Task: estimate the DFT (PBEsol) result for Bi1 Fe2 O6 Ti1 (R3) (uniaxial ε_[1-100] = +2.4%, ε$_{⊥}$ = 0) (remark: not the ground state).
Answer: magnetic moment per atom 0.90 μB/atom